At the PBEsol+D3(BJ)+SOC level, SrCaAu2Ga2 (P-3m1) (ε = -3% along [0001], all other strain components zero) (remark: doubtful: the k-mesh, or the interpolation on it, may be too coarse) shows a density of states within about 0.2 eV of the Fermi level of 0.550 states/eV per atom.
At the DFT (PBEsol) level, Pd6Se (R-3m) (uniaxial strain ε = -2% along [1-100]) (remark: doubtful: the average over energy may be far from the value at the Fermi level itself, and can even change the other way) shows a density of states within about 0.2 eV of the Fermi level of 0.813 states/eV per atom.
According to WC, AlAgF6 (R-3) (remark: doubtful: a missing or small moment may come from starting with too little spin, or none) has a density of states within about 0.2 eV of the Fermi level of 1.315 states/eV per atom.
According to optB86b-vdW, HfCr3N2 (P4mm) (remark: doubtful) has a density of states within about 0.2 eV of the Fermi level of 0.439 states/eV per atom, a spin polarisation near the Fermi level of -24.07 % and a largest spin moment on one atom of 2.496 μB.
According to DFT (LDA), Pb3SnO (Pm-3m) has a density of states within about 0.2 eV of the Fermi level of 0.219 states/eV per atom.
According to MS-PBEl, TiCo7 (P-6m2) (remark: doubtful) has a density of states within about 0.2 eV of the Fermi level of 0.933 states/eV per atom, a spin polarisation near the Fermi level of -61.96 % and a largest spin moment on one atom of 1.724 μB.
At the TM level, Ta3WS6 (R3) (remark: doubtful: the average over energy may be far from the value at the Fermi level itself, and can even change the other way) shows a density of states within about 0.2 eV of the Fermi level of 0.521 states/eV per atom.
According to TM, Ta3Co5 (Cmmm) (uniaxial strain ε = -1.2% along [010]) has a density of states within about 0.2 eV of the Fermi level of 0.918 states/eV per atom.